Q: What does r2SCAN+rVV10 on rescaled r2SCAN geometries give for P$_{i}$ in MoN (Pnma, #62) (host N forced off its site and replaced there by P, exposed to 1 bar PH$_3$ + 1 bar H$_2$, compound formation suppressed) (remark: not checked against measurements; the defect's cell may have distorted, which slightly raises its energy; the small cell strains the interstitial, raising its energy)?
A: The log₁₀ c$_{eq}$ (dissolved P atoms per host atom, T = 100 °C) is -59.6, the log₁₀ c$_{eq}$ (dissolved P atoms per host atom, T = 400 °C) is -32.8 and the log₁₀ c$_{eq}$ (dissolved P atoms per host atom, T = 800 °C) is -20.2.

Task: estimate the r2SCAN+rVV10 on rescaled r2SCAN geometries result for P$_{i}$ in RuO$_2$ (P4$_2$/mnm, #136) (in equilibrium with PH$_3$ and H$_2$ at 1 bar each, compound phases excluded) (remark: not checked against measurements; run without spin, though r2SCAN would give the crystal moments; beyond the dilute limit, so only a formal value).
Answer: log₁₀ c$_{eq}$ (dissolved P atoms per host atom, T = 100 °C) 3.8, log₁₀ c$_{eq}$ (dissolved P atoms per host atom, T = 400 °C) 2.2 and log₁₀ c$_{eq}$ (dissolved P atoms per host atom, T = 800 °C) 1.5

Q: What does RPBE on rescaled r2SCAN geometries give for P$_{i}$ in Ti (P6$_3$/mmc, #194) (1 bar P2 atmosphere, in the absence of compound formation) (remark: not checked against measurements; beyond the dilute limit, so only a formal value)?
A: The log₁₀ c$_{eq}$ (dissolved P atoms per host atom, T = 100 °C) is 16.5, the log₁₀ c$_{eq}$ (dissolved P atoms per host atom, T = 400 °C) is 7.0 and the log₁₀ c$_{eq}$ (dissolved P atoms per host atom, T = 800 °C) is 2.6.

Q: What does PBEsol on rescaled r2SCAN geometries give for P$_{i}$ in TiN (Fm$\bar{3}$m, #225) (host N forced off its site and replaced there by P, exposed to 1 bar PH$_3$ + 1 bar H$_2$, compound formation suppressed) (remark: not checked against measurements; the small cell strains the interstitial, raising its energy)?
A: The log₁₀ c$_{eq}$ (dissolved P atoms per host atom, T = 100 °C) is -109.8, the log₁₀ c$_{eq}$ (dissolved P atoms per host atom, T = 400 °C) is -60.4 and the log₁₀ c$_{eq}$ (dissolved P atoms per host atom, T = 800 °C) is -37.3.